Compound	Space group	experiment	Functional	Computed VBM–CBM gap [eV]
silica (SiO2)	C2/m	SiO2 (amorphous): band gap = 8.9 eV (approximate)	DFT-r2SCAN	7.41